Task: estimate the r2SCAN result for Mn at an interstitial site in baddeleyite (ZrO2) (remark: a lower state may be missing).
Answer: local moment on the Mn atom (charge +3, in its PAW sphere) 3.52 μB, local moment on the Mn atom (charge +2, in its PAW sphere) 2.83 μB, local moment on the Mn atom (charge -1, in its PAW sphere) 2.58 μB and local moment on the Mn atom (charge -2, in its PAW sphere) 1.82 μB